When tetragonal ordered Ba0.5Sr1.5FeTiO6 (No. 123) is calculated with r²SCAN+U (remark: the crystal is unstable), the energy to give off O2 is -0.93 eV per molecule.